We ran r2SCAN+SOC on the (11-20) surface of Ti2NbMoC4 in R-3m (7.7 Å film) and found that its density of electronic states g(E) within roughly 0.2 eV on either side of the Fermi level is 0.407 states/eV per atom.